DFT results

RbNaO (rubidium sodium oxide) (space group F-43m) was studied in DFT-HSE06, where its density equals 3.329 g/cm³, its average nearest-neighbor distance equals 2.722 angstrom, its length of lattice vector a equals 6.285 angstrom and its mean distance d<sub>avg</sub> of the 4 nearest atoms from the Na site equals 2.722 angstrom. Within DFT-r2SCAN, KTlZn<sub>2</sub>F<sub>6</sub> (potassium thallium zinc fluoride) (space group Fm-3m) is found to have a density of 5.929 g/cm³, an average nearest-neighbor distance of 2.214 angstrom, a length of lattice vector a of 8.178 angstrom, a mean interatomic distance between potassium and its 12 nearest neighbouring atoms of 2.891 angstrom and a mean interatomic distance between thallium and its 12 nearest neighbouring atoms of 2.891 angstrom. Within DFT-r2SCAN, ZrNbW<sub>2</sub>N<sub>2</sub> (zirconium niobium tungsten nitride) (space group Amm2) is found to have a density of 11.86 g/cm³, an average nearest-neighbor distance of 2.073 angstrom, a length of lattice vector a of 3.037 angstrom, a lattice parameter b of 6.986 angstrom, a unit-cell edge length c of 7.654 angstrom and a mean distance d<sub>avg</sub> of the 3 nearest atoms from the Nb site of 2.171 angstrom. Within DFT-r2SCAN, intermetallic Pd<sub>3</sub>Ga (space group Pm-3m) is found to have a density of 11.02 g/cm³, an average nearest-neighbor distance of 2.747 angstrom, a length of lattice vector a of 3.885 angstrom and a mean distance d<sub>avg</sub> of the 12 nearest atoms from the Ga site of 2.747 angstrom. HfPt2Si2 (space group I4/mmm) was studied in DFT-r2SCAN, where its density equals 13.05 g/cm³, its average nearest-neighbor distance equals 2.471 angstrom, its length of lattice vector a equals 3.984 angstrom, its unit-cell edge length c equals 10.02 angstrom and its mean distance d<sub>avg</sub> of the 4 nearest atoms from the Pt site equals 2.427 angstrom. Cu<sub>2</sub>CoSiSe<sub>4</sub> (space group I-42m) was studied in DFT-r2SCAN (remark: not the ground state), where its density equals 5.300 g/cm³, its average nearest-neighbor distance equals 2.348 angstrom, its length of lattice vector a equals 5.495 angstrom, its unit-cell edge length c equals 11.00 angstrom and its mean distance d<sub>avg</sub> of the 4 nearest atoms from the Co site equals 2.429 angstrom. In experiments on Cu2CoSiSe4 (orthorhombic, Pmn21), the density is 5.32 g/cm³ (calculated from X-ray cell). Within DFT-r2SCAN, La2RuAg (space group P21/m) is found to have a density of 7.616 g/cm³, an average nearest-neighbor distance of 2.847 angstrom, a length of lattice vector a of 6.277 angstrom, a lattice parameter b of 4.327 angstrom, a unit-cell edge length c of 8.389 angstrom and a β angle of the conventional unit cell of 111.3 degrees. HgMgTeSe (space group Pmm2) was studied in DFT-HSE06, where its density equals 5.766 g/cm³, its average nearest-neighbor distance equals 2.675 angstrom, its mean interatomic distance between tellurium and its 4 nearest neighbouring atoms equals 2.792 angstrom and its mean interatomic distance between selenium and its 4 nearest neighbouring atoms equals 2.659 angstrom. intermetallic GdIr (space group P6<sub>3</sub>/mmc) was studied in DFT-PBEsol, where its density equals 12.95 g/cm³, its average nearest-neighbor distance equals 2.786 angstrom, its length of lattice vector a equals 4.370 angstrom, its unit-cell edge length c equals 5.417 angstrom and its mean distance d<sub>avg</sub> of the 6 nearest atoms from the Gd site equals 2.864 angstrom. Within DFT-PBEsol, TlNa2CuO2 (space group I4mm) is found to have a density of 5.956 g/cm³, an average nearest-neighbor distance of 2.152 angstrom, a length of lattice vector a of 4.151 angstrom, a unit-cell edge length c of 11.20 angstrom and a mean distance d<sub>avg</sub> of the 13 nearest atoms from the Tl site of 3.285 angstrom. intermetallic BaPtAl<sub>3</sub> (space group I4mm) was studied in DFT-r2SCAN, where its density equals 6.186 g/cm³, its average nearest-neighbor distance equals 2.731 angstrom, its length of lattice vector a equals 4.485 angstrom, its unit-cell edge length c equals 11.03 angstrom and its average Al-site bond length (first coordination sphere) equals 2.710 angstrom. MgCdZn2SeS3 (space group Cm) was studied in DFT-HSE06, where its density equals 4.042 g/cm³, its average nearest-neighbor distance equals 2.412 angstrom, its length of lattice vector a equals 7.964 angstrom, its lattice parameter b equals 8.003 angstrom, its unit-cell edge length c equals 6.953 angstrom and its β angle of the conventional unit cell equals 124.8 degrees. Within DFT-PBEsol, PbSi<sub>9</sub> (lead silicide) (space group Imm2) is found to have a density of 3.550 g/cm³, an average nearest-neighbor distance of 2.375 angstrom, a length of lattice vector a of 3.917 angstrom, a lattice parameter b of 19.68 angstrom, a unit-cell edge length c of 5.583 angstrom and a mean distance d<sub>avg</sub> of the 4 nearest atoms from the Pb site of 2.614 angstrom. VNO (space group P2<sub>1</sub>/c) was studied in DFT-r2SCAN, where its density equals 5.018 g/cm³, its average nearest-neighbor distance equals 1.835 angstrom, its length of lattice vector a equals 4.716 angstrom, its lattice parameter b equals 4.693 angstrom, its unit-cell edge length c equals 4.906 angstrom and its β angle of the conventional unit cell equals 99.31 degrees. Within DFT-r2SCAN, Ga2O (space group P63mc) is found to have a density of 5.218 g/cm³, an average nearest-neighbor distance of 2.248 angstrom, a length of lattice vector a of 2.973 angstrom, a unit-cell edge length c of 12.92 angstrom and a mean distance d<sub>avg</sub> of the 3 nearest atoms from the Ga site of 2.423 angstrom. Experimentally, Ga2O (phase not stated) has a density of 4.77 g/cm³. NaBaTa2O6 (space group P4/mmm) was studied in DFT-r2SCAN, where its density equals 7.879 g/cm³, its average nearest-neighbor distance equals 2.178 angstrom, its length of lattice vector a equals 5.685 angstrom, its unit-cell edge length c equals 4.032 angstrom and its mean distance d<sub>avg</sub> of the 6 nearest atoms from the Ta site equals 2.012 angstrom.